[LAK on r2SCAN geometries] a-InGaZnO (In:Ga:Zn = 3:1:1), O atom (bonded to 3 In and 1 Zn; 2.85 Å from the defect) at interstitial H (charge -1; as a hydroxyl; nearest metals In at 2.5 Å, In at 2.6 Å, In at 2.7 Å, Zn at 2.8 Å and In at 2.8 Å) (remark: such values missed their lab check; a learned potential made the glass; metals trap two of the electrons, and in HSE06 such forms are almost never as stable as charge +1; includes a lasting rearrangement of the glass): nuclear quadrupole coupling constant C_Q of ¹⁷O = 2.81 MHz
[B2GP-PLYP-D3(BJ)//ωB97X-D3(BJ)] H⁻ + N2⁺ ion-pair channel of gas-phase N2H under electron impact, parent molecule: diazenyl radical (remark: not checked against measurements; the neutral has a lower form): thermochemical reaction threshold ΔE(0 K) = 14.65 eV
[ωB97M-V//r2SCAN+rVV10] a-TiO2 (4.1 OH/nm²), reaction O-H* + HfCp2Cl2 → O-Hf(C5H5)2Cl* + HCl (HfCp2Cl2 = dichlorobis(cyclopentadienyl)hafnium), 1.46 nm² cell (remark: r2SCAN+rVV10 missed its lab check on barriers; a lower path may exist; one patch of a glass that a learned potential made; the saddle covers only part of the step): activation barrier relative to the adsorbed state = 0.71 eV, ΔE‡ relative to the separated reactants = -0.81 eV
[HSE] interstitial-type H defect near the boundary of non-crystalline HfO2 on non-crystalline SiO2, 0.5 Å into the amorphous SiO2 from interface 2, bonded to 1 O at charge +1, bonded to 1 Si at charge -1 (remark: one site in one model; the H stays a proton, with its electrons on the stack's own atoms; this method missed its lab check): Fermi-contact term A_iso for Hf-177, atom of highest spin density, q = 0 = 95.0 MHz
[r2SCAN + spin-orbit coupling + Boltzmann transport] NiAs-type IrSn (P6_3/mmc) (remark: the same calculation in r2SCAN missed its lab check): ρ_ph along the a axis at 373 K = 12.6 μΩ·cm, c-axis phonon-limited resistivity at 373 K = 28.1 μΩ·cm, ρ_ph,avg at 373 K (average over directions) = 15.4 μΩ·cm
[r²SCAN] TaAs (I4_1md), isolated [110] nanowire with a diameter of 1.28 nm, made, 36 atoms per repeat, as Ta18As18: N_broken/N_bulk for bonds no longer than 3.13 Å in the ideal cut = 18 %, share of atoms with fewer nearest neighbours than in the bulk (ideal cut) = 56 %
[transition-state theory on ωB97M-V//r2SCAN+rVV10] a-HfO2 (6.7 OH/nm²), reaction Ru(EtCp)2 → Ru(EtCp)* + EtCp* (Ru(EtCp)2 = bis(ethylcyclopentadienyl)ruthenium), 1.19 nm² cell, gas at 10 Pa (remark: r2SCAN+rVV10 missed its lab check on sticking probabilities; crowded by its periodic images; one patch of a glass that a learned potential made; the product can fall back, so it assumes a further step that takes 1 s; the saddle may be that of another motion; with estimated vibrations): log10 of the site-normalised net rate (s⁻¹) at 150 °C, parallel reactions not considered = -36.8, log10 of the site-normalised net rate (s⁻¹) at 250 °C, parallel reactions not considered = -30.3, log10 of the site-normalised net rate (s⁻¹) at 350 °C, parallel reactions not considered = -27.5, log10 of the site-normalised net rate (s⁻¹) at 450 °C, parallel reactions not considered = -25.8
[r2SCAN+rVV10] initially bare cubic TaN(100), after replacing 10.4 N per nm² by O, 0.77 nm² cell (remark: a rebuilt layer, which a real surface needn't reach; the starting surface has a lower form): back-bond scission count per cell = 8
[r2SCAN+rVV10] α-cristobalite SiO2(101) with a surface fluorine density of 4.9 nm⁻², etch step (*O)2SiF2 + COF2(g) → (*O)SiF3 + *OCOF (COF2 breaking the Si-O back bond; once the site has reacted with 1 HF), 1.63 nm² cell: Si-F distance at the transition state (a bond that the reaction forms) = 1.81 Å, O-C distance at the transition state (a bond that the reaction forms) = 1.72 Å, fluorine–carbon separation in the transition state for the bond that breaks = 1.67 Å, silicon–oxygen separation in the transition state for the bond that breaks = 1.79 Å, lower limit of the transition-state imaginary vibrational frequency = 288 1/cm
[PBEsol on r2SCAN geometries] Ir on Ta's site in amorphous Ta4N5, mean over sites (remark: not checked against measurements; a learned potential made the glass; sites were chosen for an easy hop of the host's atom): energy barrier for hopping into an adjacent Ta vacancy = 1.05 eV
[r2SCAN on r2SCAN+rVV10 geometries] (Al_Hf, V_O) defect pair at the 180° domain wall parallel to (100) in the polar orthorhombic Pca2₁ phase of HfO2, with the tetragonal pattern reversed and the polar layers in register, charge +1, defect at (0, 0, 0) and (-0.25, -0.25, -0.25) of the non-polar parent's cell, 3-fold O site, one defect per 51 Å² of wall, wall moving with oxygen crossing the cation plane (remark: not checked against measurements): E_b of the pristine domain wall (same wall area) = 0.090 eV
[r2SCAN with semicore states] amorphous InGaZnO4 (cooled at 3 K/ps), Zn atom (bonded to 4 O at 1.88 to 2.01 Å), defect-free, quenched sample 8 (remark: such values missed their lab check; a learned potential made the glass): ⁶⁷Zn quadrupole coupling constant (C_Q) = 21.9 MHz
[r²SCAN] Ga dangling bond (backed by three N) with added H near the interface of Al2O3 on Al0.25Ga0.75N(0001), 0.8 Å into the Al0.25Ga0.75N from interface 1, the Ga face, (0001), of Al0.25Ga0.75N against Al2O3 (remark: one site in one model; a lower structure may be missing; the passivant doesn't stay bonded at the defect; the defect moves or rebonds away from this site; not checked against measurements): E_bind of H (isolated-atom reference, positive = stable against loss of the atom), same charge +1 with and without the atom = 1.10 eV, binding energy with respect to free atomic hydrogen (positive if favorable) for a Fermi level at the Al0.25Ga0.75N valence band edge = 2.69 eV
[r2SCAN on HSE06 geometries] Si2N2O (Cmc2_1), Al-on-Si substitution next to the N vacancy, charge -1, spin 1/2, about C1 symmetry, nucleus: O with 2 Si at 1.62 to 1.65 Å, 3.69 Å from the atom with the most spin: ¹⁷O quadrupolar coupling constant C_Q = -5.27 MHz, Voronoi spin population of the atom = 0.021 electrons
[r2SCAN+rVV10] one Mo atom on free-standing monolayer 1H-MoS2 with one S vacancy in the upper face, where it lands from above: Bader charge of Mo = 0.60 e, Hirshfeld atomic spin moment, Mo = 2.02 μB, N↑ − N↓ = 2 μB, shortest Mo–Mo interatomic distance = 2.55 Å
[DD-PBE0 on HSE06 geometries] c-Si, Au on a lattice site, charge 0, spin 1/2, about C1 symmetry, nucleus: Si with 3 Si at 2.33 to 2.36 Å and 1 Au at 2.44 Å, with the most spin (remark: not the lowest state that a search found; the ground state is unsure; the isotropic part lacks core polarization): ²⁹Si Fermi contact term = -82.4 MHz, anisotropic part b of the silicon-29 hyperfine interaction (where A∥ = a + 2b) = -23.5 MHz
[ωB97X-D3(BJ)] gaseous CF2=C=CF2⁻, doublet, anion of: tetrafluoroallene: r(C–F) = 1.368 Å, d(C–C) = 1.341 Å
[B2GP-PLYP-D3(BJ)//ωB97X-D3(BJ)] gas-phase electron-impact dissociative ionization e + NO2 → NO⁺ + O + 2e (remark: not checked against measurements): thermochemical reaction threshold ΔE(0 K) = 12.44 eV
[r2SCAN+rVV10] Ge(100)-(2×1) with one H on each dimer atom, with adsorbed AlMe3, coverage 0.78 per nm², intact: length of the shortest adsorbate-to-surface Al-H bond = 1.98 Å, largest Al-C bond length change, adsorbed minus free molecule = 0.015 Å
[LC-ωPBE-D3(BJ)/SMD//B3LYP-D4] Si–Si bond breaking by F⁻ attack on SiH2(OH)-SiH2OH in water (cluster model for Si), 3 further explicit waters, etchant at 1 mol/L, an alternative to the lowest path found, associative path (remark: this method missed its lab check): Δ‡G at 25 °C (greatest increase from the reactants or any preceding local minimum) = 92.1 kJ/mol
[r2SCAN+rVV10] monolayer MoS2 + 11.5 F/nm² adsorbed, 1.40 nm² cell (remark: a rebuilt layer, which a real surface needn't reach; its electronic state is in doubt): back-bond scission count per cell = 28
[r²SCAN] Ni3Si (Pm-3m), O_i migration, at the highest saddle for diffusion in three dimensions, O next to 4 Ni and 2 Si: Bader charge on O = -1.39 e, Bader atomic volume of oxygen = 8.2 Å³
[CCSD(T)//ωB97X-D3(BJ)] gas-phase dissociative electron attachment e⁻ + YH(OMe)2 → Y(OMe)2 + H⁻ (remark: not checked against measurements): thermochemical reaction threshold ΔE(0 K) = 2.20 eV
[ωB97X-D3(BJ)] gaseous LaI3⁻, doublet, anion of: lanthanum triiodide: distance from the lanthanum centre to a ligand iodine atom = 2.988 Å, ∠I–La–I = 120 degrees